DFT results

* ZnAuZr2 (space group P4/mmm): PET-OMat-S (machine-learned potential) minimum optical phonon frequency ω_min at the Γ point (imaginary modes negative) 84.70 cm^-1